Computed values

Li2CaC (Fm-3m) by r²SCAN+rVV10 => net moment 0.0 μB/atom
PbNb5Se8 (C2/m) by r2SCAN => energy of formation -0.9 eV/atom